compound, symmetry, method, result, observed
NiWO4 (nickel tungstate), P2/c, r²SCAN+U, D_calc 7.91 g/cm3; energy relative to the most stable decomposition products -62 meV/atom, -
TiZnAl2, P4/mmm, r²SCAN+rVV10, D_calc 4.65 g/cm3; energy relative to the most stable decomposition products -13 meV/atom; crystal binding energy relative to isolated atoms 3.95 eV/atom; DOS at E_F 0.30 per eV per atom, -
CaAgVO4, Pnma, DFT-r2SCAN, D_calc 4.52 g/cm3; energy relative to the most stable decomposition products -6 meV/atom; crystal binding energy relative to isolated atoms 5.41 eV/atom, -
GeSe2 (germanium diselenide), P-3m1, r²SCAN+rVV10, D_calc 5.55 g/cm3; energy relative to the most stable decomposition products 129 meV/atom; crystal binding energy relative to isolated atoms 3.33 eV/atom; DOS at E_F 0.07 per eV per atom, GeSe2 (amorphous): density 4.16 g/cm³ (293 K); GeSe2 (phase not stated): cohesive energy 3.14 eV per atom (heats of formation)